HSE06 on r2SCAN geometries predicts that a Ga atom (bonded to 4 O; 2.61 Å from the defect) at an O vacancy (charge 0; the missing O was bonded to 2 Ga and 1 Zn; nearest metals Zn at 1.4 Å, Ga at 1.6 Å, Ga at 2.6 Å, Ga at 3.2 Å and Zn at 3.5 Å) in amorphous InGaZnO4 (cooled at 3 K/ps) (remark: such values missed their lab check; a learned potential made the glass) has a ⁷¹Ga QCC (C_Q) of 25.8 MHz.